{"compound": "glassy Se-Te-Ge (47 at.% Te and 5 at.% Ge, balance Se)", "method": "r2SCAN+rVV10", "remark": "a learned potential made the glass; this method failed its lab check; its conductivities tend to be low", "κ_AF at 600 K [W/m-K]": 0.133}
{"compound": "glassy La2Si2O7", "system": "P substitutional on Si", "method": "DFT-HSE06", "remark": "this method missed its lab check; a learned potential made the glass", "σ[ε_vert(-1→0) − E_VBM] over sites [eV]": 0.19}